Computed values

Q: What does r²SCAN give for a single S atom inserted into amorphous MoN (single cell, lowest-energy site, Mo neighbors at 2.32, 2.48, 2.71 and 2.82 Å, no ZPE) (remark: not checked against measurements; a most stable site has a host atom moved to another place, and a lower one may have been missed; a learned potential made the glass)?
A: The solution energy per atom at the energetically most favourable site, relative to spin-triplet S2(g) is -1.44 eV.